Crystal & Space group & System & Method & Remark & Result \\
\hline
Sr$_2$AuHg$_3$ & No. 44 & fixed Sr$_2$AuZn$_3$ cell & DFT-PBEsol & - & N(E) within ~0.2 eV of E$_F$ 0.559 states/eV per atom \\
CoAu$_5$In$_2$Bi$_2$ & No. 156 & - & DFT-PBEsol & doubtful & N(E) within ~0.2 eV of E$_F$ 0.466 states/eV per atom \\
IrCu$_4$Ag & No. 156 & under uniaxial strain of +3% in the [11$\bar{2}$0] direction, other dimensions fixed & DFT-r2SCAN & doubtful: the average over energy may be far from the value at the Fermi level itself, and can even change the other way & N(E) within ~0.2 eV of E$_F$ 0.531 states/eV per atom \\
Au4In3Sb3 & P3m1 & -1% biaxial strain in the (0001) plane & DFT-r2SCAN & - & N(E) within ~0.2 eV of E$_F$ 0.345 states/eV per atom; E$_{strained}$ − E$_{unstrained}$ 1.481 meV per atom; mean in-plane stress σ$_∥$ (positive = tensile) -0.931 GPa \\
LaCo$_2$ & No. 227 & ferromagnetic & DFT-r2SCAN & - & N(E) within ~0.2 eV of E$_F$ 0.960 states/eV per atom; max. atomic spin moment m$_s$ 1.188 μ_B \\
WIr$_5$ & No. 38 & biaxially strained by +2.4% in the (100) plane, cell otherwise fixed & DFT-r2SCAN & - & N(E) within ~0.2 eV of E$_F$ 0.808 states/eV per atom; E$_{strained}$ − E$_{unstrained}$ 40.64 meV per atom; mean in-plane stress σ$_∥$ (positive = tensile) 17.61 GPa \\
GdRhGa & P-62m & on the lattice of LaRhGa & LDA+U+SOC & - & N(E) within ~0.2 eV of E$_F$ 0.736 states/eV per atom; max. atomic spin moment m$_s$ 6.904 μ_B; magnitude of the largest atomic orbital magnetic moment 0.006 μ_B \\
HfIrNiSi$_2$ & No. 66 & fixed HfCoNiSi$_2$ cell & DFT (LDA) & - & N(E) within ~0.2 eV of E$_F$ 0.354 states/eV per atom \\
ReMo$_2$Te$_6$ & No. 12 & - & rVV10 & - & N(E) within ~0.2 eV of E$_F$ 0.647 states/eV per atom \\
CdZn$_7$ & No. 225 & - & DFT-HSE06 & - & N(E) within ~0.2 eV of E$_F$ 0.333 states/eV per atom \\
Ta$_2$Ir$_5$Co & No. 38 & -1% equibiaxial strain in (001) & DFT (LDA) & - & N(E) within ~0.2 eV of E$_F$ 0.488 states/eV per atom \\
In$_2$SiO & No. 122 & - & DFT-PBEsol & - & N(E) within ~0.2 eV of E$_F$ 0.098 states/eV per atom \\